tetragonal ordered W0.75Mo0.25O3 (I4mm), ε_[100] = +1.2%, uniaxial / TASK / photon energy at which the absorption coefficient reaches 10 μm⁻¹ 2.402 eV / reflectance (589 nm) 24.04 % / real refractive index (589 nm) 2.910 / real refractive index (193 nm) 1.319 / absorption index k at 193 nm 1.158
tetragonal CaMgNiGa2 (P4/mmm) / PET-OMat-S (machine-learned potential) / VRH shear modulus G 25.48 GPa / Young's modulus E in the Hill approximation 66.51 GPa / C11 154.5 GPa / C12 24.76 GPa / C13 6.65 GPa / C33 131.4 GPa
tetragonal MoFe2Pt3 (P4/mmm) / PBEsol+SOC / density of states within about 0.2 eV of the Fermi energy 0.715 states/eV per atom / maximum atom-resolved spin moment 2.858 μB / magnitude of the largest atomic orbital magnetic moment 0.071 μB
monoclinic CoB2O4 (C2/c), ↑↑ spin arrangement / PBEsol / average volume per atom 7.6 Å³ per atom
Pb4SnS4Te (I4mm), +1% uniaxial strain along [100] / HSEsol / calculated direct band gap 0.854 eV
rhombohedral MoNi3Ag4 (R3m), fixed CoNi3Ag4 cell / PBEsol / density of states within about 0.2 eV of the Fermi energy 0.930 states/eV per atom / spin polarization around the Fermi energy -28.95 % / maximum atom-resolved spin moment 0.511 μB
CrNiPd6 (P4/mmm) / MACE-MPA-0 (machine-learned potential) (remark: not the ground state; without LO-TO splitting) / ω_max(Γ) 206 cm⁻¹
trigonal MgCd2Zn3S6 (P3m1), ordered P3m1 structure with 7% unlike-atom pairs / PET-MAD-S 1.6+D3(BJ) (machine-learned potential) / average volume per atom 21.6 Å³ per atom